amorphous InGaZnO4, Zn atom (bonded to 4 O; 2.60 Å from the defect) at an O vacancy holding one H (charge +1; as H on metal; the missing O was bonded to 2 Ga and 2 Zn; nearest metals Zn at 1.7 Å, Ga at 1.7 Å, Ga at 2.3 Å, Zn at 2.6 Å and Zn at 3.6 Å) by r²SCAN (remark: not checked against measurements; a learned potential made the glass; without the cell's charged background, about 0.2 eV higher per unit of positive charge; with the core hole its sign may differ) → Zn 1s XPS binding energy shift (initial-state approximation) referenced to the mean of all Zn sites in the defect-free film -0.21 eV, change in the atom's initial-state Zn 1s binding energy on introducing the defect -0.14 eV